Computed values

Within r2SCAN+rVV10, a short-circuited IrO2(101)/AlN(0001)/IrO2(101) capacitor with a wurtzite film and O-terminated electrodes (8 cation planes thick, rutile IrO2 strained to fit the film, single domain, at the interface that the polarization points away from) (remark: not checked against measurements; an electrode reconstructed; an interface reacted) is found to have an areal density of N-N bonds of 2.0 per nm², a shortest length of N-N bonds of 1.43 Å and a mean length of N-N bonds of 1.43 Å.
a short-circuited RuO2(101)/GaN(0001)/RuO2(101) capacitor with a wurtzite film and O-terminated electrodes (8 cation planes thick, rutile RuO2 strained to fit the film, single domain, at the interface that the polarization points away from) was studied in r2SCAN+rVV10 (remark: not checked against measurements; the electrode is strained by up to 5.2%; an electrode reconstructed; an interface reacted), where its areal density of N-N bonds equals 1.4 per nm², its shortest length of N-N bonds equals 1.38 Å and its mean length of N-N bonds equals 1.38 Å.